LuInSn (space group Imma, orthorhombic) by PET-OMAD-S (machine-learned potential) (remark: without LO-TO splitting) => ω_max(Γ) 229 cm⁻¹
RbAgSe (space group F4̄3m, cubic) by DFT (PBE) => heat of formation -0.37 eV atom⁻¹
Ga₃AlP₄ (space group P3m1, trigonal), +2% uniaxial strain parallel to [0001] by GFN1-xTB (tight binding) => strain energy 3.585 meV per atom, uniaxial stress (tension positive) 2.562 GPa
GeBi₂Sb₂Te₇ (space group P3̄m1, trigonal), -3.6% (0001) biaxial strain by DFT-LDA => strain energy 20.68 meV per atom, average in-plane stress (tensile positive) -3.082 GPa
BaCrSb₂ (space group I4/mmm, tetragonal), external pressure of 4 GPa by DFT (PBE) => cell length a 4.286 Å, unit-cell parameter c 24.23 Å, density 6.459 g/cm3, mean distance to the closest neighbouring atom 2.968 Å, shortest Sb–X distance (X in the first shell) 2.703 Å, maximum first-shell Sb–neighbour separation r_max 3.030 Å
TiPt₂Se₆ (space group P3̄m1, trigonal), +2.4% (0001) biaxial strain by GFN1-xTB (tight binding) => density of states within about 0.2 eV of the Fermi energy 0.870 states/eV per atom, strain energy 6.451 meV per atom, average in-plane stress (tensile positive) 2.312 GPa
Pb2SSe (space group Pmm2) by DFT (PBEsol) => atomic volume 27.1 Å3/atom
YScInN₃ (space group I4mm, tetragonal), -3% (100) biaxial strain by MACE-MPA-0 (machine-learned potential) => atomic volume 12.7 Å3/atom
Ga₂InBN₄ (space group P3m1, trigonal) by rev-vdW-DF2 => atomic volume 10.5 Å3/atom
Pb4C3Ge (space group Cm) by DFT (PBEsol) => heat of formation 0.82 eV atom⁻¹
defect chalcopyrite HgGa2Se4 (space group I-4), +1.5% uniaxial strain along [001], other dimensions held by DFT (PBE) => m_e* 0.11 m₀
MgCuSe2 (space group P4mm) by rev-vdW-DF2 => density 4.409 g/cm3, mean distance to the closest neighbouring atom 2.518 Å, cell length a 4.914 Å, unit-cell parameter c 11.50 Å, mean distance between the selenium site and the 4 closest atoms 2.548 Å
ScIn2GaO6 (space group R3) by WC => calculated electronic band gap 2.18 eV
AlGaZnO₄ (space group R3m, rhombohedral) by DFT (PBE) => heat of formation -2.02 eV atom⁻¹
LiMnO2 (space group P2/c), at 4 GPa by DFT (PBE) => m_e* 1.66 m₀
Co₂PtNi (space group Pmmm, orthorhombic) by DFT (PBEsol) => density of states within about 0.2 eV of the Fermi energy 1.117 states/eV per atom, avg. Fermi velocity v_F 2.910 10⁵ m/s, spin polarisation near the Fermi level -69.99 %, maximum local spin moment 1.722 μ_B